Computed values

Formula  Space group  Case  Functional  Remark  Result
hydroxylated m-HfO2(-111) slab, 2.3 OH nm⁻² terminal and 2.3 OH nm⁻² bridging  -  one impact of a neutral 25 eV Ar atom, 0° incidence, line of flight 0.89 Å from O located 1.8 Å under the top and 1.97 Å from O located 1.3 Å under the top, surface temperature 0 K, depths relative to the host's highest atom, below positive  r²SCAN molecular dynamics  the total energy wasn't well conserved; one trajectory, not a mean  lattice kinetic energy of the slab at time 201 fs 9.86 eV; lattice kinetic energy of the slab at time 527.6 fs 6.33 eV
MeCp-precovered Rh(111) (1.9 ligands/nm²) with adsorbed HCOO  -  in-plane cell area 1.57 nm²  rev-vdW-DF2  -  shortest O-Rh distance (adsorbate O, surface Rh) 2.13 Å; longest intra-adsorbate O-C bond length 1.27 Å; C-H bond length of the adsorbed species 1.11 Å
amorphous Ga-Zn oxide (Ga:Zn = 1:2)  -  Zn atom (bonded to 4 O; 3.61 Å from the defect) at an O vacancy holding two H (charge +2; as one H on metal and a hydroxyl; the missing O was bonded to 2 Ga and 1 Zn; nearest metals Ga at 1.9 Å, Ga at 1.9 Å, Ga at 2.9 Å, Zn at 3.0 Å and Zn at 3.3 Å)  r2SCAN meta-GGA  such values missed their lab check; a learned potential made the glass  QCC C_Q for Zn-67 19.1 MHz; asymmetry ηQ of the quadrupole coupling tensor 0.65
cubic gallium monoarsenide  -  substitutional Tc impurity at the Ga site, total magnetic moment 1 μB for q = +1 and 0 μB for q = 0  HISS  such barriers missed their lab check, and real ones can be far lower  classical hole-capture energy barrier from the crossing of the configuration-coordinate curves, initial charge 0 0.06 eV; Eb (Marcus), hole capture, q = 0 0.05 eV
pristine (0001) facet of hexagonal-phase La2O3  -  reacted B2H6 (rearranged), adsorbed at an areal density of 0.83/nm²  r²SCAN on r²SCAN+rVV10 geometries  other products may be lower  ΔE_vac (adsorbate-covered minus adsorbate-free surface) 0.76 eV
dissociation of Al(CH3)2Cl* into Al(CH3)Cl* and CH3* on the Al-terminated Al3Ta(110) slab precovered by CH3O at 8.6 per nm²  -  in-plane cell area 1.4 nm²  rev-vdW-DF2  the layer has a lower arrangement that the search missed; the surface itself rearranges; the layer rearranges into a higher form than its reference, and a lower one may exist  Al-C bond length in the transition state (breaking bond) 2.38 Å; imaginary frequency of the transition state (magnitude, rigid slab) 354 1/cm; Bader charge on the adsorbate in the transition state (net) 0.06 e; zero-point energy contribution to the forward activation barrier 0.00 eV
glassy HfSiO4  -  reaction Si-O + NH3 → Si-NH2 + H-O of one molecule with one Si-O bond, one typical bond, r = 1.62 Å, θ(Si–O–Si) = 138°, nearest neighbors of attacked Si: 4 O, of leaving O: 2 Si  r²SCAN+rVV10  this method missed its lab check on reaction energies; a learned potential made the glass; other bonds change too; the search is unsure in glasses with a metal  Gibbs free energy of reaction at 25 °C with each gas at 1 bar 1.23 eV; Gibbs free energy of reaction at 400 °C with each gas at 1 bar 1.87 eV; Gibbs free energy of reaction at 900 °C with each gas at 1 bar 2.69 eV
adsorbate-free β-Si3N4(0001)  -  surface Si atom (bonded to 3 N, and to Cl of the adsorbate; 0.2 Å below the adsorbate-free surface's top heavy atom) beside reacted SiHCl3 (split into Cl2HSi (on N and Si) and Cl (on Si)), adsorbed at an areal density of 0.67/nm²  HSE06 ΔSCF on r²SCAN+rVV10 geometries  its lab check passed, but had no case like this; the surface is metastable, as it has a lower form; other products may be lower  binding energy Eb of the silicon 2p3/2 level with respect to the vacuum level of the surface without adsorbates (calibrated to one measured line) 107.98 eV; Si 2p3/2 core-level shift with respect to the substrate line 1.17 eV
(110) face of bare copper  -  ordered monolayer of the phosphonic acid C10H6F17O3P (R-PO(OH)2 → RPO3H* + ½ H2, R = 1H,1H,2H,2H-perfluorodecyl), 3.72 molecules/nm², 2 per cell  optB88-vdW on rev-vdW-DF2 geometries  not checked against measurements; noisy by about 0.05 eV  work function of the unfunctionalized surface 4.77 eV
single Rh atom on freestanding pristine monolayer 1T-PtSe2  -  -  r²SCAN+rVV10  this method missed its lab check; may not be converged; at its deepest site the atom has taken the place of one Pt, which it pushed off  depth of the deepest binding site below the free-atom energy (positive if bound) 3.16 eV; E_f at the lowest-energy site (μ_Rh = bulk Rh) 2.63 eV
the reaction HCHO* → CH2* + O* on Al/Cu-terminated θ-CuAl2(101)  -  -  optB88-vdW//rev-vdW-DF2  the same calculation in rev-vdW-DF2 missed its lab check  activation energy from the adsorbed reactant 0.53 eV; transition-state energy referenced to the vapor-phase reactant -1.16 eV
aqueous-phase reaction of HF and H3O⁺ with the Si cluster model SiHF2-SiH3 that breaks the Si–Si bond  -  1 M pre-complexed etchant, +3 explicit H2O, associative route  ωB97M-V/SMD//B3LYP-D4  this method missed its lab check; the change with temperature is unreliable  Gibbs energy of activation at 80 °C taken as the largest increase from the reactants or any preceding minimum 119.8 kJ mol⁻¹; common logarithm of the transition-state theory (TST) rate per bond per second with 1 molar pre-associated etchant at 80 °C -4.9
the reaction ZrBr4* + SiI3* → ZrBr3* + SiBrI3* on Si-terminated ZrSi2(021) (axes c < a < b)  -  -  rev-vdW-DF2  this method missed its lab check; only an estimate, as no saddle converged; the top lies below the separated reactants or products  barrier height from the separately adsorbed reactants 0.33 eV
WSi2  I4/mmm  Pd on Si's site  optB86b-vdW on r²SCAN geometries  not checked against measurements; may not be converged with the cell's size  solution energy of Pd relative to bulk Pd and bulk Si 1.65 eV
gas-phase protonolysis SnCl2 + (CH3)2NNH2 → Sn(CH3N(CH3)NH)Cl + HCl  -  -  collision-limit rate theory on ωB97M-V//ωB97X-D3(BJ)  this method missed its lab check on rates; no saddle was found, and the real rate may be far lower  log10 of the upper-bound bimolecular rate constant in cm³/(molecule·s) at 100 °C (high-pressure limit) -20.7; log10 of the upper-bound bimolecular rate constant in cm³/(molecule·s) at 200 °C (high-pressure limit) -18.7; log10 of the upper-bound bimolecular rate constant in cm³/(molecule·s) at 300 °C (high-pressure limit) -17.4; log10 of the upper-bound bimolecular rate constant in cm³/(molecule·s) at 400 °C (high-pressure limit) -16.4
bixbyite In2O3  -  Ti–Mg complex (Ti_In–Mg_In), charge 0, on the In site with 6 O at 2.18 Å and the In site with 6 O at 2.13 to 2.23 Å, atom: Ti with 6 O at 1.90 to 2.16 Å, part of the defect  PBEsol ΔSCF on r²SCAN geometries  such values missed their lab check, which had only other elements  Ti 2p core-level shift with respect to Ti_In in the +1 charge state -0.36 eV